When Sb$_{Zn}$ (site 1 of 2) in rhombohedral CdZn$_{2}$S$_{3}$ (space group R3m) (substituted fraction x = 1/8) is calculated with r2SCAN+D3(BJ), the net spin moment of the cell is 1 μB and the largest spin moment on one atom is 0.328 μB.
When the (110) surface of Rh3Ni (space group Pmmm) (6.5 Å film) is calculated with HSEsol, the net magnetic moment is 1.2 μB/atom.
When a sheet of monoclinic Mo$_{3}$S$_{2}$Se$_{3}$Te (space group Cm) (2 layers thick) is calculated with r2SCAN+D3(BJ), the mean distance to the nearest neighbour is 2.479 Å, the height between the outermost atoms is 10.20 Å and the mean spacing of the layers is 6.581 Å.
When Al$_{Si}$ in hexagonal ordered Ti$_{5}$Ge$_{1.5}$Si$_{1.5}$ (space group P$\bar{6}$2m) (substituted fraction x = 1/6) is calculated with r²SCAN, the density of states within about 0.4 eV of the Fermi level is 0.652 states/eV per atom.
When monoclinic ordered Cd$_{0.25}$Hg$_{0.25}$Zn$_{0.5}$Te$_{0.5}$Se$_{0.5}$ (space group Pm) is calculated with GGA-PBEsol, the mean distance from Te to its 4 nearest neighbours is 2.714 Å and the mean distance from Se to its 4 nearest neighbours is 2.566 Å.
When a sheet of monoclinic ordered ZrS$_{1.75}$Se$_{0.25}$ (space group Cm) (1L) is calculated with r2SCAN+D3(BJ), the hole mass (harmonic mean over directions) is 0.270 m_e.
We ran GGA-PBEsol on orthorhombic RuNiSi (space group Pnma) and found that its density of states within about 0.4 eV of the Fermi level is 0.788 states/eV per atom, its shear modulus (Hill average) is 101.0 GPa, its Young's modulus (Hill average) is 268.3 GPa, its Poisson's ratio (Hill average) is 0.328, its longitudinal speed of sound in a polycrystal is 6.686 km/s and its transverse speed of sound in a polycrystal is 3.379 km/s.
When a neutral H interstitial in SrAg2Zn (space group R3m) (32-atom cell, from the pure elements) is calculated with LDA (remark: doubtful: it includes the strain energy of another functional's geometry), the formation energy is -0.4 eV.
We ran r²SCAN on tetragonal Pt$_{2}$AuZn$_{3}$ (space group P4/mmm) and found that its formation energy is -0.5 eV/atom.
When MgYLuNi9 (space group R3m) is calculated with HSE06, the density of states within about 0.4 eV of the Fermi level is 0.267 states/eV per atom, the spin polarisation near the Fermi level is 9.62 % and the largest spin moment on one atom is 0.729 μB.
We ran GGA-PBEsol on Cu2CdGeSe4 (space group Pc) and found that its calculated widest gap near the Fermi level is 0.357 eV and its calculated gap between filled and empty levels is 0.017 eV. In the lab, Cu2CdGeSe4 (stannite, I-42m) shows a band gap of 1.29 eV (300 K, indirect).
When a (0001) film of RuIr2Co2 (about 10 Å thick (on the ordered crystal's own axes), with Ag for the outermost Ir) is calculated with GGA-PBEsol, the work function is 4.7 eV.
When Ni$_{Cu}$ in tetragonal CuInTe$_{2}$ (copper indium telluride) (space group I$\bar{4}$2d) (substituted fraction x = 1/10) is calculated with LDA (remark: doubtful: the moment doesn't fit the electron count, so bands are partly filled on this k-mesh), the net spin moment of the cell is 0.550 μB and the largest spin moment on one atom is 0.364 μB.
We ran GGA-PBEsol on the (10$\bar{1}$0) surface plane of hexagonal Mn$_{5}$Si (space group P$\bar{6}$2m) (7.3 Å thick) (remark: doubtful) and found that its mean distance to the nearest neighbour is 2.383 Å, its distance between the film's outermost nuclei is 6.229 Å and its shortest distance between two atoms is 2.340 Å.
When orthorhombic Sr$_{2}$SiO$_{4}$ (strontium orthosilicate) (space group Fddd) is calculated with SevenNet-l3i5 (machine-learned potential), the formation energy is -3.0 eV/atom. Experiment gives Sr2SiO4 (phase not stated) a formation enthalpy of -2304.5 kJ/mol, or -3.4121 eV/atom (298 K).
We ran rVV10 on a neutral O vacancy (site 1 of 3) in V3O7 (space group Pmmn) (40-atom cell, O-rich) and found that its formation energy is 2.9 eV.
We ran r²SCAN on Hf$_{V}$ in tetragonal scheelite bismuth vanadate (substituted fraction x = 1/4) and found that its calculated widest gap near the Fermi level is 1.936 eV and its calculated gap between filled and empty levels is 0.000 eV.
When a neutral H vacancy in CsNa2H2F (space group Immm) (30-atom cell) is calculated with GW (G₀W₀@r2SCAN), the calculated widest gap near the Fermi level is 2.379 eV and the calculated gap between filled and empty levels is 2.269 eV.
When V$_{W}$ (q = 0) (site 1 of 3) in tetragonal ordered Ta$_{0.5}$Nb$_{0.5}$W$_{2}$Mo (space group P$\bar{4}$m2) (32-atom supercell) is calculated with r²SCAN, the density of states within about 0.4 eV of the Fermi level is 0.586 states/eV per atom.
When the (110) surface plane of orthorhombic AcBr$_{2}$I (space group Cmcm) (8.9 Å thick) is calculated with HSE06, the mean distance to the nearest neighbour is 3.117 Å, the distance between the film's outermost nuclei is 8.074 Å and the shortest distance between two atoms is 3.007 Å.
We ran r²SCAN on monoclinic Fe$_{8}$NiGa$_{3}$ (space group C2) (distant dopant pair) (remark: doubtful: the cells may differ in a second way, such as a distortion that only some of them made, so their differences needn't come from the stated change) and found that its interaction energy of the pair (negative for attraction) is 0.031 eV.
When orthorhombic Zn$_{7}$Se$_{6}$Te (space group Imm2) is calculated with r2SCAN+rVV10, the calculated widest gap near the Fermi level is 1.419 eV and the calculated gap between filled and empty levels is 1.419 eV.
We ran GGA-PBEsol on the (11-20) surface of TiMnSb (space group P63/mmc) (9.0 Å film) (remark: doubtful) and found that its net magnetic moment is 0.7 μB/atom.
When TiPdZn2 (space group F-43m) is calculated with LDA, the density of states within about 0.4 eV of the Fermi level is 0.495 states/eV per atom.